Simulation summary

When a neutral Co-on-Ag antisite in CoAgAl2 in P4/mmm (32-atom cell, from the pure elements) is calculated with DFT-PBEsol, the formation enthalpy is -0.08 eV.